crystal, system, theory, remark, result
c-[CCCHCH(O)CH]* → CHCCCHCHO* on Ir(100), -, harmonic transition-state theory on optB88-vdW//rev-vdW-DF2, the same calculation in rev-vdW-DF2 missed its lab check on barriers, "200 °C forward rate constant, log10(k/s⁻¹) 3.6; 300 °C forward rate constant, log10(k/s⁻¹) 5.4; 400 °C forward rate constant, log10(k/s⁻¹) 6.7; common logarithm of the rate constant of the back reaction in s⁻¹ at 300 °C 0.9"
reaction Ru(dmbd)(CO)3* → Ru(CH3C(CH2)C(CH2)CH2)(CO)3* + H* on Al-terminated RuAl(100) precovered with 6.2 CH3 per nm², "1.61 nm² cell, dmbd: 2,3-dimethylbutadiene", harmonic transition-state theory on rev-vdW-DF2, "this method missed its lab check on clean surfaces' barriers; the barrier may be too high, as the path starts above the reactants' lowest state; may be too fast, as any rise to the separated fragments isn't counted", "200 °C forward rate constant, log10(k/s⁻¹) -10.1; 300 °C forward rate constant, log10(k/s⁻¹) -6.6; 400 °C forward rate constant, log10(k/s⁻¹) -4.1; common logarithm of the reaction probability per surface collision from the gas phase at 300 °C, layer blocking not included -19.7"
the reaction Ru(C2H5)Cp(CO)2* → Ru(C2H4)Cp(CO)2* + H* on Ru(0001) precovered with 7.5 NH per nm², 1.59 nm² cell, harmonic transition-state theory on r2SCAN+rVV10//rev-vdW-DF2, "the same calculation in rev-vdW-DF2 missed its lab check on clean surfaces' barriers; the layer has a lower arrangement that the search missed; may be too fast, as any rise to the separated fragments isn't counted", "200 °C forward rate constant, log10(k/s⁻¹) 1.6; 300 °C forward rate constant, log10(k/s⁻¹) 3.4; 400 °C forward rate constant, log10(k/s⁻¹) 4.7"
reaction CH4* → CH3* + H* on Ni-terminated δ-Ni2Si(100) (axes b < a < c) precovered with 7.6 CH3 per nm², periodic surface cell of 1.05 square nanometres, harmonic transition-state theory on r2SCAN+rVV10//rev-vdW-DF2, "the same calculation in rev-vdW-DF2 missed its lab check on clean surfaces' barriers; the layer rearranges into a higher form than its reference, and a lower one may exist; the search may have missed a lower arrangement of the layer", "200 °C forward rate constant, log10(k/s⁻¹) -7.3; 300 °C forward rate constant, log10(k/s⁻¹) -4.2; 400 °C forward rate constant, log10(k/s⁻¹) -2.1; log10 of the reverse reaction rate per site in s⁻¹ at unit coverages and 300 °C 11.4; common logarithm of the reaction probability per surface collision from the gas phase at 300 °C, layer blocking not included -15.9"